Calculated properties

With GGA-PBE, we obtain for ordered Zr0.25Ti0.75N (I4/mmm, No. 139) a formation energy of -1.90 eV/atom.